A vacancy on the Al sublattice (V_{Al}) in theta-aluminum oxide (charge 0, spin 3/2, on the Al site with 4 O at a mean 1.77 Å, about C2 symmetry) was studied in r2SCAN on HSE06 geometries (remark: the ground state is unsure), where its total spin-up minus spin-down population of the Al atoms equals -0.05 electrons and its total spin-up minus spin-down population of the O atoms equals 3.05 electrons.